DFT results

Within the RPA on a second structure type (on r²SCAN's orbitals), delafossite AgScO$_2$ is found to have a relative RPA total energy of the chalcopyrite-type structure of 262 meV per atom and an absolute energy difference with respect to the chalcopyrite polymorph in the random-phase approximation of 262 meV per atom.